perovskite compound SrHfO₃, (001)-oriented film under 0% biaxial strain, Pnma phase, pseudocubic axes with a ≤ b, single domain, constant strain, T = 0 K; DFT (LDA) (remark: not checked against measurements); mean static permittivity: 28.1; static permittivity normal to the film: 27.2; static permittivity along a: 27.1; static permittivity along b: 30.1; static permittivity along c: 27.3
O vacancy holding one H in amorphous Ga-Zn oxide (Ga:Zn = 2:1); DFT-r2SCAN (remark: a learned potential made the glass; not checked against measurements); standard deviation over sites of the reaction energy per H of filling the vacancy from H2 gas (charge 0 when empty and +1 when filled, Fermi level at the conduction band minimum): 0.36 eV; standard deviation over sites of the reaction energy per H of filling the vacancy from H2 gas (charge +2 when empty and +1 when filled, Fermi level at the conduction band minimum): 0.49 eV
monoclinic ZrO₂, complex formed by a N-on-O substitution and an O monovacancy, at the global minimum of its migration energy profile; DFT-HSE06 (remark: a rival form or path lies close; not checked against measurements); relaxation volume (charge +1, Fermi level at the valence band top): 0.6 Å³; relaxation volume (charge +1, Fermi level at the conduction band bottom): 0.0 Å³
zinc-blende ZnSe (F-43m), Mg on Zn's site, neutral; HSE06 (partly with r2SCAN force constants) + T-matrix and Boltzmann transport (remark: the same calculation in r2SCAN missed its lab check); lattice thermal conductivity at 300 K (1e17 defects/cm³): 17.5 W/(m K); lattice thermal conductivity at 300 K (1e18 defects/cm³): 17.5 W/(m K); lattice thermal conductivity at 300 K (1e19 defects/cm³): 17.4 W/(m K); lattice thermal conductivity at 300 K (1e20 defects/cm³): 16.1 W/(m K); lattice thermal conductivity at 300 K (1e21 defects/cm³): 11.1 W/(m K)
gas-phase dissociation Zn(SiMe3)2⁺ → Zn(SiMe3) + SiMe3⁺; ωB97M-V//ωB97X-D3(BJ) (remark: not checked against measurements); dissociation energy at 0 K: 1.93 eV
amorphous HfO₂ with a surface OH density of 6.7 nm⁻², surface Hf atom (bonded to 6 O, and to O of the adsorbate; 3.0 Å below the adsorbate-free surface's top heavy atom) beside intact adsorbed H2O, θ = 0.84 nm⁻²; r2SCAN ΔSCF on r2SCAN+rVV10 geometries (remark: its lab check passed, but had no case like this; one small patch, and a learned potential made the glass; less sure for a transition metal in a compound); core-level Hf 4f7/2 binding-energy shift (relative to the substrate's own line): 0.38 eV; initial-state part of the Hf 4f7/2 shift (relative to the substrate's own line): 0.20 eV; final-state (screening) part of the Hf 4f7/2 shift (relative to the substrate's own line): 0.18 eV
4H-SiC, complex formed by a B-on-C substitution and interstitial O, 4H polytype, charge +2, spin 1/2, on the quasi-cubic site of C, about Cs symmetry, nucleus: Si with 4 C at 1.85 to 1.89 Å, 4.46 Å from the atom with the most spin, mean of 2 alike; PBEsol on HSE06 geometries; net spin on the atom (in its Voronoi cell): 0.011 electrons
Ge–O bond cleavage by aqueous F⁻ in Ge(OH)₂F-OSiH₃ (a cluster model of SiGe oxide), with 3 extra explicit water molecules and 1 M etchant, via an associative route; r2SCAN-D4/SMD//B3LYP-D4 (remark: this method missed its lab check); Gibbs energy barrier at 25 °C (largest rise from the reactants or any minimum reached first): 42.2 kJ/mol; log10 of the Eyring rate per bond in s⁻¹ (25 °C, 1 mol/L of etchant): 5.4